- aqueous-phase [Ru(HCO3)(OH)(H2O)4]+, octahedral, doublet, ligand bound by 1 O, protonated at O; ligand, in any protonation state: carbonate: B3LYP-D4/C-PCM with 12 explicit outer waters average distance from ruthenium to the oxygen donor atoms of the ligand 2.024 Å, mean ruthenium–oxygen distance for coordinated OH⁻ 1.975 Å, mean Ru–O(water) bond distance 2.091 Å, number of hydrogen bonds donated to outer-sphere water molecules 9, nHB accepted from outer-shell waters 4
- [Ru(HO2)2(OH)(H2O)3] in water, octahedral, doublet, ligand bound by 2 O, protonated at O ×2; ligand, in any protonation state: peroxide: B3LYP-D4/C-PCM with 12 explicit outer waters average distance from ruthenium to the oxygen donor atoms of the ligand 1.985 Å, mean ruthenium–oxygen distance for coordinated OH⁻ 2.001 Å, mean Ru–O(water) bond distance 2.114 Å, number of hydrogen bonds donated to outer-sphere water molecules 6, nHB accepted from outer-shell waters 7
- aqueous-phase [RuO(O2)(OH)3]−, trigonal bipyramidal, triplet, ligand bound by 1 O; ligand, in any protonation state: peroxide: B3LYP-D4/C-PCM with 12 explicit outer waters (remark: a ligand is largely a radical, so the oxidation state is only formal) average distance from ruthenium to the oxygen donor atoms of the ligand 2.068 Å, mean Ru–O(oxido) bond length 1.691 Å, mean ruthenium–oxygen distance for coordinated OH⁻ 1.923 Å, number of hydrogen bonds donated to outer-sphere water molecules 2, nHB accepted from outer-shell waters 6
- [Ru(HO2)(H2O)5]³⁺(aq), octahedral, triplet, ligand bound by 1 O, protonated at O; ligand, in any protonation state: peroxide: B3LYP-D4/C-PCM with 12 explicit outer waters (remark: a ligand is largely a radical, so the oxidation state is only formal) average distance from ruthenium to the oxygen donor atoms of the ligand 1.909 Å, mean Ru–O(water) bond distance 2.038 Å, number of hydrogen bonds donated to outer-sphere water molecules 11, nHB accepted from outer-shell waters 1